Calculated properties

| crystal | space group | system | theory | calculated band gap [eV] | expt. |
|---|---|---|---|---|---|
| Cu2CaSe2 | P-3m1 | cell parameters taken from CaCu2S2 | LDA+U | 1.37 | - |
| PtSnTiS6 | P3m1 | - | rSCAN | 0.46 | - |
| URh2Si2 | P4/nmm | - | HSE06 hybrid DFT | 0.00 | - |
| xenon (Xe) | P6_3/mmc | P = 1.5 GPa | rVV10 | 5.89 | Xe (solid) at ambient pressure: band gap 9.3 eV (at normal density) |
| Sr2YScAg4Zn4 | C2/m | +3.38% shear strain between [001] and [010] | HSE06 hybrid DFT | 0.00 | - |
| C3H6NSb | C2/c | P = 4 GPa | HSE06+D3(BJ) | 4.10 | - |
| tungsten(IV) selenide (WSe2) | P-3m1 | P = 8 GPa | HSEsol | 0.00 | WSe2 (P63/mmc) at ambient pressure: band gap 1.22 eV (indirect) |
| Sc2Ca2O5 | Pbam | P = 6 GPa | HSE06 hybrid DFT | 5.03 | - |
| C12H10P2Te2 | P1 | - | r2SCAN+D3(BJ) | 1.08 | - |
| SnLi2Te3 | Cm | Imm2-type ordering | HSE06 hybrid DFT | 1.14 | - |
| BaAlInPo4 | P4222 | - | SOGGA | 0.28 | - |
| (pentafluorophenyl)silver(I) (AgC6F5) | Cmcm | +3.38% [001]/[100] shear strain | GLLB-SC | 4.69 | - |